{"compound": "GaIn2P3", "space_group": "Imm2, No. 44", "method": "HSE06@PBE", "calculated smallest direct gap [eV]": 1.544}
{"compound": "Pt3FeCo4", "space_group": "I4/mmm, No. 139", "method": "AM05", "magnetic moment [μB per atom]": 1.35}
{"compound": "Ge2BiAsTe5", "space_group": "P3m1, No. 156", "system": "P3m1 order with 30% unlike pairs", "method": "LAK", "remark": "doubtful: it includes the strain energy of another functional's geometry", "energy relative to the P3m1 order with 20% unlike pairs [meV/atom]": -4.378}
{"compound": "Heusler MnCo2Ga", "space_group": "Fm-3m", "method": "PET-OMat-S (machine-learned potential)", "bulk modulus [GPa]": 199}
{"compound": "MgCoGeO4", "space_group": "Imma", "system": "-0.5% biaxial strain in the (010) plane", "method": "LDA", "largest spin moment on one atom [μB]": 2.478}
{"compound": "In3GaN4", "space_group": "R3m", "method": "RPBE", "volume [Å³ per atom]": 15.7}
{"compound": "ordered PbHf0.5Zr0.5O3", "space_group": "I4mm, No. 107", "method": "AM05", "calculated smallest direct gap [eV]": 2.629}
{"compound": "PbTa3", "space_group": "Pm-3n, No. 223", "method": "PET-OMAD-S (machine-learned potential)", "volume [Å³ per atom]": 18.6}